DFT results

According to PBEsol ΔSCF on r2SCAN+rVV10 geometries, a surface Mg atom (bonded to 5 O, and to F of the adsorbate; level with the adsorbate-free surface's top heavy atom; one of 2 alike) beside intact adsorbed BF3 on bare MgO(100) surface (surface coverage 0.71 nm⁻²) (remark: its lab check passed, but had no case like this; its calibration, in a metal, may not carry over) has a core-level Mg 2p3/2 binding energy (from the vacuum level of the adsorbate-free surface, calibrated to one measured line) of 53.82 eV.